[one-shot HSE06 on r2SCAN+rVV10 orbitals and geometries] antipolar o-ZrO2 (100) film (Pbca, freestanding, 6 cation layers thick), Miller indices referred to a 10.1 × 5.3 × 5.1 Å cell, under +3% biaxial strain, clean surfaces (remark: not checked against measurements; it may have no barrier to the lower form; only metastable): surface formation energy (mean of both faces, relative to the equally strained crystal) = 1.56 J m⁻², energy above the unstrained bulk P21/c phase = 600.1 meV per cation
[LDA on r2SCAN+rVV10 geometries] a free-standing (110) film of 6 cation layers cut from tetragonal (P42/nmc) Hf0.5Zr0.5O2, indexed on a 3.6 × 3.6 × 5.2 Å cell, Hf and Zr in alternate planes, with 1 × (O replaced by NH) on each face per 26 Å² cell (remark: not checked against measurements; it may have no barrier to the lower form; only metastable): surface formation energy (mean of both faces, relative to the crystal and free NH3 and H2O at 0 K) = 2.68 J m⁻², energy with respect to the bulk monoclinic (P21/c) phase and isolated NH3 and H2O molecules at 0 K = 816.7 meV per cation, surface functionalization energy per O replaced by NH (from the bare film, reactant NH3, byproduct H2O, negative if downhill) = 0.810 eV